Formula	Symmetry	Functional	Theoretical band gap Eg [eV]	measured
Pd2S3	Pmmn, orthorhombic	HSE06	0.8	-
TiGe3O8	Cmmm, orthorhombic	HSE06	3.5	-
open-framework Si (Si24)	-	DD-r2SCANH	1.1	band gap = 1.3 eV (open-framework Si24, quasidirect)
CaIr4Sn2Sb10	P1	r2SCAN+rVV10	0.2	-
BiF3	R-3c, rhombohedral	G0W0 with spin-orbit coupling	3.8	-
Zn(OH)2·H2O	Cc, monoclinic	DD-r2SCANH with spin-orbit coupling	7.9	-
Zn4SbAsI2	I-42m	HSE06	2.2	-
Se5S	C2, monoclinic	HSE06	1.8	-
Os3Al2Ge3	P-4n2, tetragonal	HSE06	1.3	-
VOF3	I41/a, tetragonal	DD-r2SCANH	7.8	-
Li2SiO3	Cmc21, orthorhombic	r²SCAN	6.1	-
MgGa2Te4	Pc, monoclinic	r2SCAN+rVV10	1.6	-